La2ZnVO6 [R-3], (11-20) surface, 8.4 Å film by HSE12 (remark: doubtful: this k-mesh is coarse for a metal) => ionization potential 6.2 eV